First-principles data

rutile cell of 8 TiO₂ formula units in which 1 Zn and 2 Sb occupy Ti sites, stress-free Imm2 phase, lowest-energy configuration sampled by HSE06 on r2SCAN+rVV10 geometries (remark: not checked against measurements) -> computed energy band gap 3.66 eV
SiCl₂I₂ on Si-terminated C54-TiSi₂(111) by detailed balance with unit sticking on r2SCAN+rVV10//rev-vdW-DF2 (remark: the same calculation in rev-vdW-DF2 missed its lab check on binding energies) -> desorption rate constant at 200 °C, log10(k/s⁻¹) 11.6, desorption rate constant at 300 °C, log10(k/s⁻¹) 12.5, desorption rate constant at 400 °C, log10(k/s⁻¹) 13.1
bare Ru(0001), surface Ru atom (bonded to H and 9 Ru, and to Si of the adsorbate; 0.1 Å above the adsorbate-free surface's top heavy atom; one of 2 alike) beside reacted SiH3 (split into SiH (on Ru) and 2 × H (on Ru)), coverage 0.99 per nm² by RPBE ΔSCF on r2SCAN+rVV10 geometries (remark: its lab check passed, but had no case like this; other products may be lower) -> EB(Ru 3d5/2) (EF = 0, calibrated to one experimental line) 279.64 eV, XPS chemical shift of Ru 3d5/2 from the substrate component -0.36 eV
attack of HF(aq) that breaks the Si–N bond of Si(OH)₃-NHSiF₃ (a cluster representing silicon nitride), 3 added explicit waters, c(etchant) = 1 mol/L, along the associative path by LC-ωPBE-D3(BJ)/SMD//B3LYP-D4 (remark: this method missed its lab check; in ωB97M-V/SMD it lies below a neighboring minimum, so is no barrier from that side) -> ΔG(TS3, Si–N cleavage) vs. separated reactants at 25 °C 16.2 kJ mol⁻¹
GaF + I⁺ + 2e⁻ channel in the electron ionization of gas-phase GaFI by r2SCAN-D4//ωB97X-D3(BJ) (remark: not checked against measurements) -> thermochemical reaction threshold ΔE(0 K) 11.37 eV
anatase titanium(IV) oxide by GGA-PBEsol (remark: the same calculation in r2SCAN+rVV10 missed its lab check) -> static εr (at 0 K) 51.9
the aqueous equilibrium [Zr(OH)2(H2O)6]²⁺ + H4SiO4 ⇌ [Zr(H3SiO4)(OH)(H2O)6]²⁺ + H2O, ligand, in any protonation state: silicate by ωB97M-V/C-PCM//B3LYP-D4 with no outer waters (remark: not checked against measurements, and ωB97M-V/SMD's mean absolute error on binding constants is 8.1 log units) -> log K value for the reaction at 25 °C 3.0
isolated neutral Mn–Bi atom pair, in the lowest electronic state located by scalar-relativistic r2SCAN -> excitation energy from the lowest to the next electron configuration found at 0.35 Å 0.32 eV, excitation energy from the lowest to the next electron configuration found at 0.4 Å 0.26 eV, excitation energy from the lowest to the next electron configuration found at 0.7 Å 0.36 eV, excitation energy from the lowest to the next electron configuration found at 0.8 Å 0.25 eV, excitation energy from the lowest to the next electron configuration found at 1 Å 0.75 eV, excitation energy from the lowest to the next electron configuration found at 1.1 Å 0.24 eV
4H-SiC(112̄0) with an adlayer of H, neutral Ge atom on Si's site, in-plane supercell area of 1.07 nm² by HSE06-D3(BJ)//r2SCAN+rVV10 (remark: its k-points omit Γ, so the gap may be too wide) -> computed gap of the thin slab with its surface states (with Ge in the third atomic layer) 4.13 eV, highest occupied level of the slab (with Ge in the third atomic layer, relative to vacuum) -5.83 eV, lowest unoccupied level of the slab (with Ge in the third atomic layer, relative to vacuum) -1.70 eV, computed gap of the thin slab with its surface states (with Ge in the fourth atomic layer) 4.13 eV, highest occupied level of the slab (with Ge in the fourth atomic layer, relative to vacuum) -5.82 eV, lowest unoccupied level of the slab (with Ge in the fourth atomic layer, relative to vacuum) -1.69 eV
step H₂O* + Br* → HBr* + OH* on Mo(110) with a preadsorbed Br coverage of 6.2 nm⁻², in-plane cell area 1.12 nm² by RPBE//rev-vdW-DF2 (remark: not checked against measurements) -> reaction energy relative to isolated adsorbed species, without coadsorbate interactions 1.13 eV
Zn_Co at the Σ11 (113)[11̄0] symmetric tilt grain boundary in CaF2-type CoSi₂, site of lowest segregation energy, one solute atom per 0.94 nm² by r²SCAN -> smallest Zn-Si spacing around the Zn solute 2.47 Å, smallest Zn-Co spacing around the Zn solute 2.57 Å, Voronoi cell volume of the Zn solute 14.7 Å3
amorphous phase of In-Ga-Zn-O with 1:1:2 cation stoichiometry, Ga atom (bonded to 4 O; 2.59 Å from the defect) at interstitial H (charge -1; as H on metal; nearest metals Ga at 1.6 Å, Zn at 2.1 Å, Ga at 2.6 Å, Zn at 2.7 Å and Ga at 3.1 Å) by r²SCAN (remark: not checked against measurements; a learned potential made the glass; usually not the lowest form at this charge; without the cell's charged background, about 0.2 eV higher per unit of positive charge; with the core hole its sign may differ) -> Ga 1s binding energy shift in the initial-state approximation, relative to the Ga mean in the pristine film -0.15 eV, change in the atom's initial-state Ga 1s binding energy on introducing the defect 0.19 eV